## tetragonal rutile SnO2, complex formed by a Ga-on-Sn substitution and a Zn-on-Sn substitution, charge -2, spin 1/2, about Cs symmetry, nucleus: Sn with 6 O at 2.05 to 2.09 Å, 3.63 Å from the atom with the most spin
PBEsol on HSE06 geometries results
remark: the isotropic part lacks core polarization
isotropic ¹¹⁹Sn hyperfine coupling a: 30.0 MHz
axial ¹¹⁹Sn hyperfine coupling b (A∥ = a + 2b): -0.32 MHz